* CoLi$_4$S$_7$Sn$_2$ [C2]: mBEEF magnetic moment per atom 0.21 μB per atom
* AlCa$_2$IrO$_6$ [C2/m]: LDA magnetic moment per atom 0.00 μB per atom
* HfMoO$_8$TiZr [P222]: LDA magnetic moment per atom 0.16 μB per atom
* RuCoCuAl [P4mm], +4.5% shear strain between [001] and [110]: HSE06 (remark: doubtful: the run may have ended in a false, metastable or unconverged electronic or spin state) magnetic moment per atom 0.63 μB per atom